Computed values

We ran r²SCAN+rVV10 on ordered InSb0.5As0.5 (I-42d) and found that its volume is 31.2 A^3/atom. We ran r²SCAN on Ti6Ir7Ga16 (Fm-3m) and found that its volume is 15.4 A^3/atom. When PbSb2Te4 (R-3m) is calculated with r²SCAN+rVV10, the volume is 33.0 A^3/atom. We ran HSE on Sr2Al2SiO7 (P21) and found that its volume is 13.5 A^3/atom. When InTiS2 (R-3m) is calculated with r²SCAN, the volume is 21.4 A^3/atom. When Mg7PtMo16O32 (Fmm2) is calculated with r²SCAN+U, the volume is 12.2 A^3/atom. When monoclinic GaAlO3 (C2/m) is calculated with r²SCAN, the volume is 9.8 A^3/atom. We ran r²SCAN on YZrZn17 (R3m) and found that its volume is 15.1 A^3/atom. When Pr2Pt6Ga (C2/m) is calculated with r²SCAN, the volume is 18.9 A^3/atom. We ran r²SCAN on Zr2Mo2C3 (C2/m) and found that its volume is 13.2 A^3/atom. When Ti2Ge (I4/mmm) is calculated with r²SCAN+rVV10, the volume is 16.1 A^3/atom. We ran r²SCAN on ZnGaPS (Pmn21) and found that its volume is 20.0 A^3/atom. When Ca2Rh12Sn7 (P-6) is calculated with r²SCAN, the volume is 18.2 A^3/atom. We ran HSEsol on Cu8TlAl27As18Se18 (P-4m2) and found that its volume is 22.3 A^3/atom. We ran r²SCAN on GdZnGa (P63/mmc) and found that its volume is 20.4 A^3/atom. When ScZr3Sb2 (I4mm) is calculated with r²SCAN, the volume is 22.8 A^3/atom. We ran r²SCAN+rVV10 on Bi5CuS8 (C2/m) and found that its volume is 24.2 A^3/atom. When CsIn5S8 (C2/m) is calculated with r²SCAN, the volume is 24.4 A^3/atom. When NaCuZr2F11 (P-1) is calculated with r²SCAN+U, the volume is 14.0 A^3/atom. We ran r²SCAN on Zr2Nb3Re (R-3m) and found that its volume is 19.4 A^3/atom. When LaRuSn2 (Cmcm) is calculated with r²SCAN, the volume is 23.6 A^3/atom. When Co4GaGe3 (R3) is calculated with r²SCAN, the volume is 12.2 A^3/atom. We ran r²SCAN+U on Sc2In4O9 (P-3c1) and found that its volume is 12.4 A^3/atom. We ran HSEsol on Ba2CaTeO6 (Fm-3m) and found that its volume is 14.4 A^3/atom.